| Compound | Case | Theory | Remark | Result |
|---|---|---|---|---|
| HCHO on Ir(111) precovered with C5HF6O2 (hfac) at 1.9 per nm² | 1.61 nm² cell, hfac: hexafluoroacetylacetonate | RPBE//rev-vdW-DF2 | the same calculation in rev-vdW-DF2 missed its lab check on clean surfaces | energy of adsorption (negative = exothermic) -0.05 eV |
| SiCl4 adsorbed on Si-terminated PtSi(011) (axes b < a < c) precovered with 17.7 Pt per nm² | 1.58 nm² cell | r2SCAN+rVV10//rev-vdW-DF2 | the same calculation in rev-vdW-DF2 missed its lab check on clean surfaces | energy of adsorption (negative = exothermic) -0.83 eV |
| HBr on hydroxylated m-ZrO2 (-111) with 2.3 on-top OH, 2.3 bridging OH and 2.3 co-adsorbed H2O molecules per nm² | coverage 0.75 per nm², intact | r2SCAN+rVV10 | not checked against measurements; at best metastable, as a reacted form is lower in r2SCAN+rVV10 | adsorption energy, defined as E(adsorbate/surface) − E(surface) − E(free adsorbate) -0.43 eV |
| WOCl4 adsorbed on Si-terminated tetragonal WSi2(112) precovered with 6.4 Cl per nm² | 1.24 nm² cell | RPBE//rev-vdW-DF2 | the same calculation in rev-vdW-DF2 missed its lab check on clean surfaces; the surface itself rearranges; the layer has a lower arrangement that the search missed; may include a further rebuilding of the surface | energy of adsorption (negative = exothermic) 0.70 eV |